r2SCAN run on iron digermanide in No. 123 finished: density = 7.28 g/cm³, energy above competing phases = 179 meV/atom, cohesive energy = 4.00 eV/atom, states at Fermi level = 0.33 per eV per atom [lab value: FeGe2 (tetragonal, I4/mcm): density 7.7 g/cm³]
r2SCAN+rVV10 run on GeV3OS4 in P3 finished: volume = 16.6 Å³ per atom
r2SCAN run on Sc2Re in R-3m (remark: the magnetic order is undecided) finished: net magnetic moment = 0.00 μB per atom
r2SCAN run on Mg3B6C8 in P63 finished: bulk modulus = 160 GPa